DFT results

Mn2FeNi2 (space group C2/m) / MACE-MPA-0 (machine-learned potential) / energy of mixing from Mn2Fe3 and Mn2Ni3 in the R-3m structure 13.90 meV/atom